Computed values

According to RPBE at r2SCAN's lattice, Ga on the Hf site paired with N on the O site (GaHf–NO) in HZO (HfZrO4) [Pc, monoclinic] (polar ortho. phase, Hf and Zr (001) planes stacked alternately, O site of coordination number 3, net charge +1, C1 defect symmetry) has a N-O bond distance at the defect site of 1.394 Å.